First-principles data

YbAl2Cl8 [I41/acd]; r2SCAN+rVV10; electron effective mass: 0.46 electron masses